Computed values

Crystal; Functional; Remark; Result
surface reaction NH2_ads → NH_ads + H_ads on single-crystal Ru(10-15); rev-vdW-DF2; -; "N-H distance in the transition state (breaking bond) 1.51 Å; magnitude of the transition state's imaginary frequency (rigid slab) 1240 cm-1; net Bader charge on the adsorbate in the transition state -0.60 e; zero-point correction to the forward barrier -0.24 eV"
the reaction Ti(NH2)I4* → Ti(HI)(NH)I3* on N/Ti-terminated TiN(100); rev-vdW-DF2; further bonds break past the saddle; "N-H distance in the transition state (breaking bond) 1.63 Å; I-H distance in the transition state (forming bond) 1.75 Å; magnitude of the transition state's imaginary frequency (rigid slab) 104 cm-1; net Bader charge on the adsorbate in the transition state -0.92 e; zero-point correction to the forward barrier -0.19 eV"
MoO(NH)Cl(ad) → MoO(HCl)N(ad) step on the Mo/N termination of β-Mo2N(001); rev-vdW-DF2; -; "N-H distance in the transition state (breaking bond) 2.46 Å; Cl-H distance in the transition state (forming bond) 1.32 Å; magnitude of the transition state's imaginary frequency (rigid slab) 219 cm-1; net Bader charge on the adsorbate in the transition state -0.84 e; zero-point correction to the forward barrier -0.12 eV"
(CH3)3CNH2(a) → (CH3)3CNH(a) + H(a) on the Al-terminated (110) face of Al3Ta; rev-vdW-DF2; -; "N-H distance in the transition state (breaking bond) 1.53 Å; magnitude of the transition state's imaginary frequency (rigid slab) 1295 cm-1; net Bader charge on the adsorbate in the transition state -0.91 e; zero-point correction to the forward barrier -0.24 eV"